compound  case  functional  remark  result
initially bare rutile SnO2(110), after replacing 3.1 O per nm² by 2 Cl each  reaction O(surface) + 2 HCl(g) → 2 Cl(surface) + H2O(g), 1.29 nm² cell  RPBE//r2SCAN+rVV10  not checked against measurements; sensitive to the slab's thickness  mean reaction energy (from zero up to this coverage) -1.11 eV; mean reaction energy (from 2.3 per nm² up to this coverage) -0.51 eV
initially clean rutile TiO2(110) with 1.7 adsorbed HBr molecules per nm²  reaction HBr(g) → HBr(surface, split or whole), 1.15 nm² cell  rev-vdW-DF2//r2SCAN+rVV10  not checked against measurements; sensitive to the slab's thickness  mean reaction energy (from zero up to this coverage) -1.33 eV; mean reaction energy (from 0.9 per nm² up to this coverage) -1.29 eV
Cl-covered Ag(100) at a coverage of 12.0 Cl atoms/nm², starting from the clean surface  reaction 1/2 Cl2(g) → Cl(surface), 1.33 nm² cell  r2SCAN+rVV10  this method missed its lab check; a rebuilt layer, which a real surface needn't reach  mean reaction energy (from zero up to this coverage) -1.66 eV; mean reaction energy (from 9.0 per nm² up to this coverage) -1.36 eV
H-covered NiAl(110) at a coverage of 4.3 H atoms/nm², starting from the clean surface  reaction H(g) → H(surface), 0.92 nm² cell  RPBE//r2SCAN+rVV10  r2SCAN+rVV10 missed its lab check  mean reaction energy (from zero up to this coverage) -2.46 eV
rearranged NH2- and NH-terminated amorphous Si3N4 surface in which 2.6 NH2 groups per nm² have been replaced by fluorine  reaction NH2(surface) + 1/2 F2(g) → F(surface) + 1/2 N2(g) + H2(g), 1.16 nm² cell  rev-vdW-DF2//r2SCAN+rVV10  not checked against measurements; its edge-sharing tetrahedra may be unusually reactive; one patch of a glass that a learned potential made  mean reaction energy (from zero up to this coverage) -2.78 eV
O-covered Al(100) at a coverage of 25.1 O atoms/nm², starting from the clean surface  reaction O(g) → O(surface), 1.27 nm² cell  rev-vdW-DF2//r2SCAN+rVV10  r2SCAN+rVV10 missed its lab check; a rebuilt layer, which a real surface needn't reach  mean reaction energy (from zero up to this coverage) -8.10 eV
monolayer MoS2, after adsorbing 2.9 O per nm²  reaction H2O(g) → O(surface) + H2(g), 1.40 nm² cell  rev-vdW-DF2//r2SCAN+rVV10  not checked against measurements; this coverage is unstable against its neighbours, or a lower structure was missed  mean reaction energy (from zero up to this coverage) 1.91 eV
initially bare amorphous InGaZnO4, after adsorbing 0.9 HF per nm²  reaction HF(g) → HF(surface, split or whole), 1.16 nm² cell  RPBE//r2SCAN+rVV10  not checked against measurements; one patch of a glass that a learned potential made  mean reaction energy (from zero up to this coverage) -0.96 eV
reconstructed hydroxylated hexagonal La2O3(0001) with OH groups after adsorption of 3.3 HCl/nm²  reaction HCl(g) → HCl(surface, split or whole), 1.20 nm² cell  HSE06//r2SCAN+rVV10  not checked against measurements; a rebuilt layer, which a real surface needn't reach  mean reaction energy (from zero up to this coverage) -1.95 eV; mean reaction energy (from 1.7 per nm² up to this coverage) -1.79 eV
(0001)-oriented α-Al2O3 with 2.9 HCl/nm² adsorbed on a previously adsorbate-free surface  reaction HCl(g) → HCl(surface, split or whole), 1.37 nm² cell  HSE06//r2SCAN+rVV10  not checked against measurements  mean reaction energy (from zero up to this coverage) -1.96 eV; mean reaction energy (from 0.7 per nm² up to this coverage) -1.93 eV
initially bare diamond(100), with symmetric dimers (2×1), after adsorbing 23.7 H per nm²  reaction H(g) → H(surface), 1.01 nm² cell  r2SCAN+rVV10  this method missed its lab check on metals; a rebuilt layer, which a real surface needn't reach; r2SCAN+rVV10's magnetism here may be an artefact  mean reaction energy (from zero up to this coverage) -3.69 eV
O-covered W(110) at a coverage of 28.3 O atoms/nm², starting from the clean surface  reaction H2O(g) → O(surface) + H2(g), 0.85 nm² cell  RPBE//r2SCAN+rVV10  r2SCAN+rVV10 missed its lab check; a rebuilt layer, which a real surface needn't reach  mean reaction energy (from zero up to this coverage) -0.54 eV
initially bare m-ZrO2(-111) after substitution of 0.8 O/nm² by 2 Br per O removed  reaction O(surface) + 2 HBr(g) → 2 Br(surface) + H2O(g), 1.33 nm² cell  r2SCAN+rVV10  not checked against measurements  mean reaction energy (from zero up to this coverage) -2.54 eV
O-covered Ru(10-10) at a coverage of 1.1 O atoms/nm², starting from the clean surface  reaction H2O(g) → O(surface) + H2(g), 0.92 nm² cell  rev-vdW-DF2//r2SCAN+rVV10  r2SCAN+rVV10 missed its lab check; its electronic state is in doubt; r2SCAN+rVV10's magnetism here may be an artefact  mean reaction energy (from zero up to this coverage) -0.43 eV
Si(100)-(2×1), with one Cl on each dimer atom, after replacing 1.7 Cl per nm² by F  reaction Cl(surface) + 1/2 F2(g) → F(surface) + 1/2 Cl2(g), 1.18 nm² cell  rev-vdW-DF2//r2SCAN+rVV10  r2SCAN+rVV10 missed its lab check on metals  mean reaction energy (from zero up to this coverage) -1.98 eV
slab of GaN(0001) passivated with NH2 on ¾ of its uppermost Ga atoms and NH3 on the remaining ¼, after one-for-one replacement of NH2 by F to a coverage of 1.0 F/nm²  reaction NH2(surface) + 1/2 F2(g) → F(surface) + 1/2 N2(g) + H2(g), 1.05 nm² cell  rev-vdW-DF2//r2SCAN+rVV10  not checked against measurements; the polar slab has an unscreened field  mean reaction energy (from zero up to this coverage) -3.12 eV